| formula | symmetry | functional | result |
|---|---|---|---|
| K7O2BrCl2 | I4/mmm | r2SCAN+rVV10 shifted to the HSE06 gap | ordinary-ray index of refraction at a wavelength of 589 nm 1.65; RI at 589 nm (along c) 1.66 |
| Sc₃RhGa₃Si₂ | P6̄2m | r²SCAN | ħω_p (intraband, unscreened) 2.87 eV; lowest of the three principal unscreened plasma energies 2.82 eV; ħω of the lowest plasmon 15.50 eV; opaque-surface solar absorptance α_sol 50 %; visible transmittance T_vis at a film thickness of 10 nm 23 %; spectral width of the hyperbolic regime 0.00 eV |